[transition-state theory on optB88-vdW//r²SCAN+rVV10] bare W(110), dichlorodimethylsilane adsorbed, 1.13 nm² cell (remark: not checked against measurements): E_a(molecular desorption, 250 °C) in the Arrhenius rate law = 0.63 eV, log10(k_des/s⁻¹) for molecular desorption at 150 °C = 8.8, log10(k_des/s⁻¹) for molecular desorption at 250 °C = 10.2, log10(k_des/s⁻¹) for molecular desorption at 350 °C = 11.2, log10(k_des/s⁻¹) for molecular desorption at 450 °C = 11.9
[ωB97X-D3(BJ)] gaseous CoBr(CO)3⁺, doublet, cation of: bromotricarbonylcobalt (remark: a ground state's spin is unsure): spin population of each coordinated CO from Hirshfeld analysis = -0.01
[RPBE//r²SCAN+rVV10] GaF₃(01-12) surface at a six-coordinate site, reaction Ga(CH3)2* + F* + CH4(g) → Ga(CH3)3* + HF(g) at a top Ga atom (originally bonded to 6 F), 2.01 nm^2 surface supercell (remark: not checked against measurements; a state may be metastable): ligand-uptake reaction energy = 1.82 eV
[HSE06 on r²SCAN+rVV10 geometries] zinc-blende-type Al₀.₇₅Sc₀.₂₅N alloyed with Hf, with cation-site fractions of 6.25% Hf and 2.08% compensating vacancies, fully relaxed, single Al₃₂Sc₁₂Hf₃N₄₈ SQS (remark: not checked against measurements): energy relative to the wurtzite phase = 140.7 meV per formula unit